DFT results

HSE12s+SOC run on Ta6FeP2 (P-62m) finished: average volume per atom = 15 A^3/atom
HSE06 run on Sc7Ni2Te2 (Imm2) finished: average volume per atom = 22 A^3/atom
PBEsol run on Mo10Si6C (P-31m) finished: average volume per atom = 14 A^3/atom
CHGNet 0.3.0 (machine-learned potential) run on Ruddlesden–Popper Sr3V2O7, under 3 GPa finished: average volume per atom = 13 A^3/atom